First-principles data

Within LDA on r2SCAN+rVV10 geometries, a free-standing (100) film of 6 cation layers cut from antipolar orthorhombic (Pbca) ZrO2 (indexed on a 10.1 × 5.3 × 5.1 Å cell, with 1 HCl taken up on each face per 27 Å² cell) (remark: not checked against measurements; the bare film is only metastable) is found to have an average adsorption energy E_ads per HCl molecule, referenced to the clean slab (negative if favourable) of -2.295 eV. Within PBEsol on r2SCAN+rVV10 geometries, a free-standing (100) slab of cubic (Fm-3m) HfO2 with 6 cation layers (adsorbate density 1 H2O/25 Å² on each face) (remark: the same calculation in r2SCAN+rVV10 missed its lab check; the film left that phase as it relaxed, and what it became depends on the search; the bare film was held to its symmetry) is found to have an average adsorption energy E_ads per H2O molecule, referenced to the clean slab (negative if favourable) of -4.166 eV.